First-principles data

Compound  Symmetry  Case  Functional  Index of refraction at λ = 589 nm (if hν is below the direct bandgap)  Optical birefringence at λ = 589 nm (provided ħω is below the direct bandgap)
delafossite copper aluminum oxide  R3̄m, rhombohedral  gap: HSE06, wavelength: 589, thickness: 500  r2SCAN with independent particles and HSE06's gap, at 589 nm  2.24  0.367
Rb₂CaHf₁₁N₁₆  P3̄m1, trigonal  gap: HSE06, wavelength: 589, thickness: 500  r2SCAN with independent particles and HSE06's gap, at 589 nm  2.67  0.317